First-principles data

Within HSE06@PBE, a free-standing 2D crystal of orthorhombic WMoSe₄ [Pmmn] (2 layers) is found to have an ionization potential of 5.27 eV.
Within DFT-r2SCAN, the trigonal In₅GaN₆ (101̄0) surface [P31m] (15.6 Å film) is found to have an ionization potential of 5.34 eV.